Simulation summary

formula, system, functional, remark, mean optical permittivity
"Hf0.5Zr0.5O2, tetragonal, S.G. P42/nmc, 6.25% of cation sites occupied by Ce", "polar-phase (111) in-plane lattice, ε_∥ = +1%, this phase in its lowest-energy epitaxial orientation, single quasirandom Hf15Zr15Ce2O64 supercell", GGA-PBEsol, not checked against measurements, 5.53
tetragonal (P42/nmc) Hf0.5Zr0.5O2:La with La at a cation-site fraction of 6.25% and compensating V_O at an O-site fraction of 1.56%, "polar-phase (111) in-plane lattice, ε_∥ = -3%, this phase in its lowest-energy epitaxial orientation, single quasirandom Hf15Zr15La2O63 supercell", GGA-PBEsol, "not checked against measurements; the tetragonal cell is distorted, and is tetragonal only on average", 5.11
"Al-doped m-ZrO2 (P21/c), 12.5 cat% Al, with 3.12% compensating O vacancies", "stress-free, Zr28Al4O62 SQS supercell, one configuration", LDA, not checked against measurements, 5.06
P21/c monoclinic ZrO2 with 6.25% Al and 6.25% Sc cation-site substitution and 3.12% compensating O-site vacancies, "stress-free, Zr28Al2Sc2O62 SQS supercell, one configuration", GGA-PBEsol, not checked against measurements, 5.12
"layered Al-doped Pca2₁ ZrO2, Al on 6.25% of cation sites filling adjacent cation planes ⊥ b in turn, with compensating vacancies on 1.56% of O sites", "Zr30Al2O63 periodic cell, no epitaxial constraint, relaxed lattice", r²SCAN+rVV10, not checked against measurements, 4.91
"tetragonal (P42/nmc) ZrO2 doped with Ge on 6.25% of the cation sites, plus uncompensated vacancies on 3.12% of the O sites", "stress-free, Zr30Ge2O62 SQS supercell, one configuration", HSE, "not checked against measurements; the tetragonal cell is distorted, and is tetragonal only on average", 4.79
monoclinic (P21/c) ZrO2 with Se on 6.25% of the anion sites, "stress-free, Zr32O60Se4 cell", HSE, not checked against measurements, 5.16
"P42/nmc tetragonal ZrO2:(Ga,F), Ga on 12.5% of cation sites, F on 6.25% of anion sites", "stress-free, Zr28Ga4O60F4 SQS supercell, one configuration", HSE, "not checked against measurements; the tetragonal cell is distorted, and is tetragonal only on average", 4.46
W-doped polar orthorhombic (Pca2_1) Hf0.5Zr0.5O2 with W on 6.25% of the cation sites and compensating vacancies on 3.12% of the cation sites, "stress-free, Zr15Hf14W2O64 SQS supercell, one configuration", r²SCAN, not checked against measurements, 4.96
tetragonal Hf0.5Zr0.5O2 (P42/nmc) with cation sites 3.12% occupied by Ca and O sites 1.56% vacant for compensation and 3.12% vacant uncompensated, "stress-free, Zr16Hf15CaO61 SQS supercell, one configuration", GGA-PBEsol, "not checked against measurements; the tetragonal cell is distorted, and is tetragonal only on average; the atoms moved further after the cell was relaxed, which leaves some stress", 5.79
tetragonal (P42/nmc) ZrO2 with Si on 6.25% of the cation sites and uncompensated vacancies on 3.12% of the O sites, "stress-free, one quasi-random Zr30Si2O62 cell", r²SCAN+rVV10, not checked against measurements, 5.38
tetragonal (P42/nmc) HfO2:Ba with Ba at a cation-site fraction of 3.12% and compensating V_O at an O-site fraction of 1.56%, "polar-phase (111) in-plane lattice, ε_∥ = 0%, this phase in its lowest-energy epitaxial orientation, single quasirandom Hf31BaO63 supercell", LDA, "not checked against measurements; the tetragonal cell is distorted, and is tetragonal only on average", 5.18
tetragonal (P42/nmc) ZrO2:Ba with Ba at a cation-site fraction of 3.12% and compensating V_O at an O-site fraction of 1.56%, "polar-phase (111) in-plane lattice, ε_∥ = -2%, this phase in its lowest-energy epitaxial orientation, single quasirandom Zr31BaO63 supercell", r²SCAN+rVV10, "not checked against measurements; the tetragonal cell is distorted, and is tetragonal only on average", 5.03
"polar orthorhombic (Pca21) HfO2 with Y on 12.5% of the cation sites, Ce on 6.25% of the cation sites and compensating vacancies on 3.12% of the O sites", "stress-free, one quasi-random Hf26Y4Ce2O62 cell", LDA, not checked against measurements; the polar phase is strongly distorted, 5.20
"Hf0.5Zr0.5O2, tetragonal, S.G. P42/nmc, 6.25% of cation sites occupied by C", "stress-free, Hf15Zr15C2O64 SQS supercell, one configuration", r²SCAN+rVV10, "not checked against measurements; the tetragonal cell is distorted, and is tetragonal only on average", 4.75
P21/c monoclinic Hf0.5Zr0.5O2 with 6.25% Gd and 6.25% Ga cation-site substitution and 3.12% compensating O-site vacancies, "stress-free, Hf14Zr14Gd2Ga2O62 SQS supercell, one configuration", r²SCAN, not checked against measurements, 4.58